Computed values

r2SCAN+U predicts that MnW$_{7}$Si$_{16}$O$_{48}$ (C2) has a net magnetic moment of 0.24 μB/atom.

DFT (r2SCAN) predicts that the (110) surface of YFe2GaC (Cmcm) has a work function of 2.86 eV.

DFT (r2SCAN) gives a (10$\bar{1}$0)-oriented surface of YCo$_{3}$Ni$_{2}$ (P6/mmm) an adsorption energy of H2O by r2SCAN of -0.86 eV, an adsorption energy of NH3 by r2SCAN of -0.91 eV and an adsorption energy of H2O less that of NH3 by r2SCAN of 0.058 eV.

HSE06 with spin-orbit coupling predicts that CdAlSbTe (R3m) has an excess of the least direct gap over the band gap by HSE06 with spin-orbit coupling of 0.00 eV and a narrowing of HSE06's band gap by spin-orbit coupling of 0.26 eV.